Calculated properties

At the r2SCAN level, an O atom (bonded to 2 Ga and 1 Zn; 3.67 Å from the defect) at an O vacancy (charge +2; the missing O was bonded to 2 In and 1 Zn; nearest metals In at 2.2 Å, Ga at 2.4 Å, Zn at 2.7 Å, Ga at 3.0 Å and In at 3.0 Å) in amorphous InGaZnO<sub>4</sub> (remark: such values missed their lab check; a learned potential made the glass) shows a quadrupole coupling C_Q of ¹⁷O of 5.66 MHz and a field-gradient asymmetry η of 0.28. At the HSE06 on r2SCAN geometries level, an O atom (bonded to 1 In, 1 Ga and 1 Zn; 3.35 Å from the defect) at an O vacancy holding two H (charge +2; as one H on metal and a hydroxyl; the missing O was bonded to 1 In and 3 Zn; nearest metals Zn at 2.0 Å, Zn at 2.0 Å, In at 2.1 Å, Zn at 2.4 Å and Zn at 3.6 Å) in a-In–Ga–Zn–O with cation ratio In:Ga:Zn = 1:1:2 (remark: such values missed their lab check; a learned potential made the glass) shows a quadrupole coupling C_Q of ¹⁷O of 5.68 MHz. According to r2SCAN, an O atom (bonded to 3 In; 2.28 Å from the defect) at an O vacancy holding two H (charge +2; as one H on metal and a hydroxyl; the missing O was bonded to 4 In; nearest metals In at 1.9 Å, In at 2.2 Å, In at 2.3 Å, In at 2.5 Å and In at 3.7 Å) in amorphous In<sub>2</sub>O<sub>3</sub> (remark: such values missed their lab check; a learned potential made the glass) has a quadrupole coupling C_Q of ¹⁷O of 3.26 MHz and a field-gradient asymmetry η of 0.13. At the HSE06 on r2SCAN geometries level, an O atom (bonded to 2 Ga and 2 Zn; to 2 Ga and 1 Zn without the defect; 3.58 Å from the defect) at an O vacancy (charge +2; the missing O was bonded to 1 Ga and 3 Zn; nearest metals Zn at 2.2 Å, Zn at 2.4 Å, Ga at 2.4 Å, Zn at 2.6 Å and Ga at 3.1 Å) in a-In–Ga–Zn–O with cation ratio In:Ga:Zn = 1:1:4 (remark: such values missed their lab check; a learned potential made the glass) shows a quadrupole coupling C_Q of ¹⁷O of 4.09 MHz.